DFT results

- N,H-codoped polar orthorhombic HfO2 (Pca2_1) with N on 3.12% and H on 3.12% of the anion sites, zero stress, Hf32O60N2H2 supercell, homogeneous switching via Pbcm with O atoms crossing the cation planes: DFT (r2SCAN) (remark: the same calculation in r2SCAN+rVV10 missed its lab check; real films switch at far lower fields) intrinsic E_c from the steepest slope of the path (forward) 19.6 MV/cm, intrinsic E_c from the steepest slope of the path (backward) 19.2 MV/cm
- o-HfO2 [Pca2_1, No. 29], Ti atom occupying a Hf lattice site next to a H interstitial defect, charge +2, spin 1/2, about C1 symmetry, nucleus: H with 1 O at 0.97 Å, 1 Ti at 2.33 Å and 1 Hf at 2.48 Å, part of the defect, 3.38 Å from the atom with the most spin: r2SCAN on HSE06 geometries (remark: the electron may be partly the host's own) isotropic hyperfine constant a of the ¹H nucleus -0.18 MHz, T(¹H) (A∥ = A_iso + 2T) 1.63 MHz, local spin population from Voronoi analysis 0.000 electrons
- GaAs, B atom occupying a Ga lattice site next to an O atom occupying an As lattice site, charge 0, spin 1/2, about C3v symmetry, nucleus: As with 4 Ga at 2.45 to 2.46 Å, 5.85 Å from the atom with the most spin, mean of 3 alike: hybrid DFT (HSE06) (remark: this charge is never the stable one; the isotropic part lacks core polarization; in a test radical the isotropic part was over 25% off the all-electron value) Fermi contact hyperfine constant of ⁷⁵As 71.5 MHz, axial hyperfine interaction parameter b for ⁷⁵As (where A∥ = a + 2b) 6.59 MHz
- reaction Al(Me-amd)I* → Al(Me-amd)* + I* on Al-terminated NiAl(100), Me-amd: N,N'-dimethylacetamidinate: r2SCAN+rVV10//rev-vdW-DF2 (remark: this method puts whole depositions too far uphill) energy of reaction with all species adsorbed separately -0.21 eV